compound; space group; functional; strongest infrared line [cm-1]; strongest infrared line's intensity [km/mol]; total infrared intensity [km/mol]; highest polar longitudinal frequency [cm-1]
MnPO4; C2/c; r2SCAN+U and HSE06; 923; 1694; 6167; 1192